[r²SCAN + spin-orbit coupling] OsTc2O8 (P-3m1, No. 164): SOC-induced valence-band spin splitting = 0.00 meV, spin-splitting coefficient αVB = 0.00 eV Å, spin splitting ΔCB = 0.00 meV, conduction-band spin-splitting coefficient α = 0.00 eV Å
[r²SCAN + spin-orbit coupling] C18H48Ge4Si (R3, No. 146): SOC-induced valence-band spin splitting = 45 meV, spin splitting ΔCB = 0.00 meV
[r²SCAN + spin-orbit coupling] ATO-type AlPO4: SOC-induced valence-band spin splitting = 0.00 meV, spin-splitting coefficient αVB = 0.00 eV Å, spin splitting ΔCB = 0.00 meV, conduction-band spin-splitting coefficient α = 0.00 eV Å
[r²SCAN + spin-orbit coupling] CuC8H16S4I (I4, No. 79): SOC-induced valence-band spin splitting = 6 meV, spin splitting ΔCB = 2 meV
[r²SCAN + spin-orbit coupling] Ba2PN3 (Cmcm, No. 63): SOC-induced valence-band spin splitting = 0.00 meV, spin-splitting coefficient αVB = 0.00 eV Å, spin splitting ΔCB = 0.00 meV, conduction-band spin-splitting coefficient α = 0.00 eV Å
[r²SCAN + spin-orbit coupling] C10H20O2 (P21, No. 4): SOC-induced valence-band spin splitting = 2 meV, spin splitting ΔCB = 0.00 meV
[r²SCAN + spin-orbit coupling] Rb2PtBr2Cl4 (I4/mmm, No. 139): SOC-induced valence-band spin splitting = 0.00 meV, spin-splitting coefficient αVB = 0.00 eV Å, spin splitting ΔCB = 0.00 meV, conduction-band spin-splitting coefficient α = 0.00 eV Å
[r²SCAN + spin-orbit coupling] NaHgF3 (P213): SOC-induced valence-band spin splitting = 0.00 meV, spin splitting ΔCB = 0.00 meV
[r²SCAN + spin-orbit coupling] Rb2SnAs2 (Ibam, No. 72): SOC-induced valence-band spin splitting = 0.00 meV, spin-splitting coefficient αVB = 0.00 eV Å, spin splitting ΔCB = 0.00 meV, conduction-band spin-splitting coefficient α = 0.00 eV Å
[r²SCAN + spin-orbit coupling] TlBiTeSe (R3m, No. 160): SOC-induced valence-band spin splitting = 80 meV, spin-splitting coefficient αVB = 1.8 eV Å, spin splitting ΔCB = 86 meV, conduction-band spin-splitting coefficient α = 2.1 eV Å
[r²SCAN + spin-orbit coupling] K2SnCl6 (P21/c, No. 14): SOC-induced valence-band spin splitting = 0.00 meV, spin-splitting coefficient αVB = 0.00 eV Å, spin splitting ΔCB = 0.00 meV, conduction-band spin-splitting coefficient α = 0.00 eV Å
[r²SCAN + spin-orbit coupling] SrSnGe2S6 (C2/c, No. 15): SOC-induced valence-band spin splitting = 0.00 meV, spin-splitting coefficient αVB = 0.00 eV Å, spin splitting ΔCB = 0.00 meV, conduction-band spin-splitting coefficient α = 0.00 eV Å
[r²SCAN + spin-orbit coupling] NaBaInSe3 (Cmcm, No. 63): SOC-induced valence-band spin splitting = 0.00 meV, spin-splitting coefficient αVB = 0.00 eV Å, spin splitting ΔCB = 0.00 meV, conduction-band spin-splitting coefficient α = 0.00 eV Å
[r²SCAN + spin-orbit coupling] LiSrTa2O6(OH) (Ama2, No. 40): SOC-induced valence-band spin splitting = 0.00 meV, spin splitting ΔCB = 0.00 meV
[r²SCAN + spin-orbit coupling] CeZnN2 (R-3m, No. 166): SOC-induced valence-band spin splitting = 0.00 meV, spin-splitting coefficient αVB = 0.00 eV Å, spin splitting ΔCB = 0.00 meV, conduction-band spin-splitting coefficient α = 0.00 eV Å
[r²SCAN + spin-orbit coupling] monoclinic Mg2B2O5: SOC-induced valence-band spin splitting = 0.00 meV, spin-splitting coefficient αVB = 0.00 eV Å, spin splitting ΔCB = 0.00 meV, conduction-band spin-splitting coefficient α = 0.00 eV Å
[r²SCAN + spin-orbit coupling] K2ReN3 (Cmcm, No. 63): SOC-induced valence-band spin splitting = 0.00 meV, spin-splitting coefficient αVB = 0.00 eV Å, spin splitting ΔCB = 0.00 meV, conduction-band spin-splitting coefficient α = 0.00 eV Å
[r²SCAN + spin-orbit coupling] SrYb(CN2)Cl2 (Cm): SOC-induced valence-band spin splitting = 15 meV, spin splitting ΔCB = 0.00 meV
[r²SCAN + spin-orbit coupling] CsCaScF6 (Imma): SOC-induced valence-band spin splitting = 0.00 meV, spin-splitting coefficient αVB = 0.00 eV Å, spin splitting ΔCB = 0.00 meV, conduction-band spin-splitting coefficient α = 0.00 eV Å
[r²SCAN + spin-orbit coupling] Ba5Sb3F (I4/mcm, No. 140): SOC-induced valence-band spin splitting = 0.00 meV, spin-splitting coefficient αVB = 0.00 eV Å, spin splitting ΔCB = 0.00 meV, conduction-band spin-splitting coefficient α = 0.00 eV Å
[r²SCAN + spin-orbit coupling] LuBi(BO3)2 (R-3, No. 148): SOC-induced valence-band spin splitting = 0.00 meV, spin-splitting coefficient αVB = 0.00 eV Å, spin splitting ΔCB = 0.00 meV, conduction-band spin-splitting coefficient α = 0.00 eV Å
[r²SCAN + spin-orbit coupling] KSbCl4 (C2/c, No. 15): SOC-induced valence-band spin splitting = 0.00 meV, spin-splitting coefficient αVB = 0.00 eV Å, spin splitting ΔCB = 0.00 meV, conduction-band spin-splitting coefficient α = 0.00 eV Å
[r²SCAN + spin-orbit coupling] ZrSnS3 (Pnma, No. 62): SOC-induced valence-band spin splitting = 0.00 meV, spin-splitting coefficient αVB = 0.00 eV Å, spin splitting ΔCB = 0.00 meV, conduction-band spin-splitting coefficient α = 0.00 eV Å
[r²SCAN + spin-orbit coupling] C18H15NO6 (P-1): SOC-induced valence-band spin splitting = 0.00 meV, spin-splitting coefficient αVB = 0.00 eV Å, spin splitting ΔCB = 0.00 meV, conduction-band spin-splitting coefficient α = 0.00 eV Å
[r²SCAN + spin-orbit coupling] Na3B6O10Br (Pnma): SOC-induced valence-band spin splitting = 0.00 meV, spin-splitting coefficient αVB = 0.00 eV Å, spin splitting ΔCB = 0.00 meV, conduction-band spin-splitting coefficient α = 0.00 eV Å
[r²SCAN + spin-orbit coupling] BaCaAlF7 (P2/c, No. 13): SOC-induced valence-band spin splitting = 0.00 meV, spin-splitting coefficient αVB = 0.00 eV Å, spin splitting ΔCB = 0.00 meV, conduction-band spin-splitting coefficient α = 0.00 eV Å
[r²SCAN + spin-orbit coupling] GeAsSe (C2/m, No. 12): SOC-induced valence-band spin splitting = 0.00 meV, spin-splitting coefficient αVB = 0.00 eV Å, spin splitting ΔCB = 0.00 meV, conduction-band spin-splitting coefficient α = 0.00 eV Å
[r²SCAN + spin-orbit coupling] NaHgGaF6 (P-31c, No. 163): SOC-induced valence-band spin splitting = 0.00 meV, spin-splitting coefficient αVB = 0.00 eV Å, spin splitting ΔCB = 0.00 meV, conduction-band spin-splitting coefficient α = 0.00 eV Å
[r²SCAN + spin-orbit coupling] C20H14S2 (P-1, No. 2): SOC-induced valence-band spin splitting = 0.00 meV, spin-splitting coefficient αVB = 0.00 eV Å, spin splitting ΔCB = 0.00 meV, conduction-band spin-splitting coefficient α = 0.00 eV Å
[r²SCAN + spin-orbit coupling] C18H17ClO2S (P-1): SOC-induced valence-band spin splitting = 0.00 meV, spin-splitting coefficient αVB = 0.00 eV Å, spin splitting ΔCB = 0.00 meV, conduction-band spin-splitting coefficient α = 0.00 eV Å
[r²SCAN + spin-orbit coupling] NaCaP3O9 (P-1): SOC-induced valence-band spin splitting = 0.00 meV, spin-splitting coefficient αVB = 0.00 eV Å, spin splitting ΔCB = 0.00 meV, conduction-band spin-splitting coefficient α = 0.00 eV Å
[r²SCAN + spin-orbit coupling] C16H12Cl4N2O2 (C2/c, No. 15): SOC-induced valence-band spin splitting = 0.00 meV, spin-splitting coefficient αVB = 0.00 eV Å, spin splitting ΔCB = 0.00 meV, conduction-band spin-splitting coefficient α = 0.00 eV Å